{"formula": "yttrium manganese cobalt phosphide YMnCoP₂", "sg": "#119", "xc": "r2SCAN", "Y 4d PDOS per atom integrated over occupied states": 2.3, "Mn 3d PDOS per atom integrated over occupied states": 6.2, "occupied Mn 3d band centre relative to EF [eV]": -1.99, "Co 3d PDOS per atom integrated over occupied states": 8.0, "occupied Co 3d band centre relative to EF [eV]": -2.40, "P 3p PDOS per atom integrated over occupied states": 3.6}
{"formula": "Sc2Nb4Sn3C3", "sg": "C2/c", "xc": "r2SCAN", "Sn 5p PDOS per atom integrated over occupied states": 2.7, "occupied Sn 5p band centre relative to EF [eV]": -3.46, "C 2p PDOS per atom integrated over occupied states": 3.2, "occupied C 2p band centre relative to EF [eV]": -4.08}
{"formula": "Y3Ir2AuIn3", "sg": "P-62m", "xc": "r2SCAN", "Y 4d PDOS per atom integrated over occupied states": 2.0, "occupied Y 4d band centre relative to EF [eV]": -2.48, "Ir 5d PDOS per atom integrated over occupied states": 8.2, "occupied Ir 5d band centre relative to EF [eV]": -2.26, "Au 5d PDOS per atom integrated over occupied states": 9.5, "occupied Au 5d band centre relative to EF [eV]": -5.32}
{"formula": "LiTlPtO4", "sg": "Imma", "xc": "r2SCAN", "formation energy from the elements [eV/atom]": -1.05}
{"formula": "Cr₂P₅O₁₅", "sg": "#13", "xc": "HSE06", "calculated band gap [eV]": 0.62}
{"formula": "platinum tin sulfide PtSnS₃", "sg": "#62", "xc": "r2SCAN+rVV10", "stiffness coefficient c44 [GPa]": 23.3, "stiffness coefficient c55 [GPa]": 28.4, "stiffness coefficient c66 [GPa]": 46.7}
{"formula": "La4Te3S", "sg": "Cmmm", "xc": "r2SCAN+rVV10", "average interband contribution to Im(ε) in the 800–2500 nm range": 24}
{"formula": "Lu₂O₂(SO₄) (lutetium oxysulfate)", "sg": "#15", "xc": "r2SCAN", "mean atomic volume [Å^3/atom]": 11.2}